Computed values

We ran r2SCAN meta-GGA on an O atom (bonded to 2 Ga and 1 Zn; 3.70 Å from the defect) at an O vacancy (charge 0; the missing O was bonded to 3 Ga; nearest metals Ga at 1.6 Å, Ga at 1.7 Å, Zn at 3.4 Å, Zn at 3.4 Å and Ga at 3.5 Å) in amorphous Ga-Zn oxide (Ga:Zn = 2:1) (remark: such values missed their lab check; a learned potential made the glass; includes a lasting rearrangement of the glass) and found that its quadrupole coupling C_Q of ¹⁷O is 5.93 MHz and its field-gradient asymmetry η is 0.41.

We ran binary-encounter-Bethe (BEB) theory on G0W0 levels//ωB97X-D3(BJ) on gaseous Ru(CO)4(PMe3) (name: tetracarbonyl(trimethylphosphine)ruthenium) (remark: not checked against measurements) and found that its total electron-impact ionization cross section at 50 eV is 29.0 Å², its total electron-impact ionization cross section at 70 eV is 31.2 Å², its total electron-impact ionization cross section at 100 eV is 30.9 Å², its total electron-impact ionization cross section at 200 eV is 25.2 Å², its total electron-impact ionization cross section at 500 eV is 15.2 Å² and its total electron-impact ionization cross section at 1000 eV is 9.28 Å².

When the gas-phase ligand exchange BH2CH3 + SiH4 → BH3 + SiH3CH3 is calculated with PW6B95-D3(BJ)//ωB97X-D3(BJ) (remark: not checked against measurements), the reaction enthalpy at 298 K is 17.1 kJ/mol.

We ran ωB97M-V/SMD//B3LYP-D4 on the transition state of the aqueous hydrolytic cleavage of Zr-O in Zr(OH)₃-OZr(OH)₃ (ZrO₂ model cluster) (2 further explicit waters, in pure water, hydrolysis; at this point: Zr-O breaks) and found that its Zr-O Wiberg bond order (bond to the leaving group) is 0.03, its intrinsic atomic orbital charge on the central Zr is 1.77 e and its intrinsic atomic orbital charge on the leaving O is -0.87 e.

We ran r2SCAN meta-GGA on an O atom (bonded to 1 In, 1 Ga and 1 Zn; to 1 In and 2 Ga without the defect; 3.16 Å from the defect) at interstitial H (charge -1; as a hydroxyl; nearest metals In at 2.4 Å, Ga at 2.5 Å, Ga at 2.7 Å, In at 2.8 Å and In at 2.8 Å) in a-In–Ga–Zn–O with cation ratio In:Ga:Zn = 1:4:1 (remark: such values missed their lab check; a learned potential made the glass; metals trap two of the electrons, and in HSE06 such forms are almost never as stable as charge +1; includes a lasting rearrangement of the glass) and found that its quadrupole coupling C_Q of ¹⁷O is 5.70 MHz and its field-gradient asymmetry η is 0.21.

When incoming H atom adsorbed on Ir(111) with 3.9 CO per nm² already on the surface (1.03 nm² cell) is calculated with rev-vdW-DF2, the net Bader charge on the adsorbate is -0.07 e, the work function change on adsorption is 0.00 eV and the highest harmonic wavenumber of the adsorbate is 2115 cm-1.

We ran PBEsol + harmonic transition-state theory on rescaled r²SCAN geometries and vibrations on Br migration by the interstitial mechanism in Ti5Si3 [P63/mcm] (in the slowest direction, within the (001) plane) (remark: not checked against measurements; one saddle of the network is mostly a move of host atoms, with an assumed prefactor) and found that its log10 of the diffusivity in m²/s (100 °C) is -92.9, its log10 of the diffusivity in m²/s (400 °C) is -53.8, its log10 of the diffusivity in m²/s (800 °C) is -35.6, its activation energy of diffusion (Arrhenius slope at 400 °C) is 6.51 eV and its log10 of the diffusion prefactor D0 in m²/s (400 °C) is -5.1.

When F-43m 3C-SiC with Be impurities filling 6.25% of the Si sites (N_Be = 3.0×10²¹ cm⁻³) (periodic array of neutral dopants, at the undoped r2SCAN lattice, site symmetry -43m, no spin-orbit coupling) is calculated with LAK on r²SCAN geometries (remark: not checked against measurements; another form is close in energy, and other methods may prefer it), the dopant scattering potential for holes (rms matrix element times cell volume, between states 1.02 Å⁻¹ apart and 0.17 eV from the band edge) is 73 eV Å³.

When the transition state for the insertion reaction RhCl₃ + SiHCl → Rh(SiHCl₂)Cl₂ in the gas phase (singlet path, step 2 of 2) is calculated with ωB97X-D3(BJ), the magnitude of the imaginary frequency is 45 cm-1 and the total Hirshfeld charge on the first reactant's atoms is -0.14 e.

When the reaction GeCl3* + H* → GeCl2* + HCl(g) (elimination from an adsorbed fragment; the group's Cl leaves with the other site's H) at neighbouring atoms of two dimers in one row (Ge-GeCl3 and Ge-H) on Si(001) 2x1 (rest of the surface covered with H) (2.36 nm² cell) is calculated with HSE06-D3(BJ)//r²SCAN+rVV10 (remark: not checked against measurements; the path's product lies well above the lowest), the reverse barrier (from the adsorbed products) is 0.14 eV.

When the ligand transfer F* + Zn(acac)2 → acac* + ZnF(acac), which hands acac to a top Zn atom (originally bonded to 4 F and 1 O) on fluorinated wurtzite ZnO (10-10) surface with an F coverage of 11.9 nm⁻² (1.34 nm² cell) is calculated with HSE06-D3(BJ)//r²SCAN+rVV10 (remark: r2SCAN+rVV10 missed its lab check on barriers; a higher saddle may lie on the way; a lower path may exist; a more strongly bound state lies off this path; the saddle may be that of another motion; the surface is metastable, as it has a lower form), the overall barrier (largest rise from any state to a later one, desorption included) is 1.78 eV.

When an O atom (neighbours Ga at 1.80 Å (which has 4 O), Ga at 1.93 Å (5 O), Ga at 1.93 Å (4 O); 3.21 Å from the defect) at interstitial H (charge -1; as H on metal; nearest metals Ga at 1.5 Å, Ga at 2.3 Å, Ga at 2.9 Å, Ga at 3.3 Å and In at 3.4 Å) in a-InGaO (In:Ga = 1:5) is calculated with LAK ΔSCF on r²SCAN geometries (remark: not checked against measurements; a learned potential made the glass; usually not the lowest form at this charge; without the cell's charged background, about 0.2 eV higher per unit of positive charge), the core-level O 1s binding-energy shift (relative to its element's mean in the defect-free film) is 0.25 eV.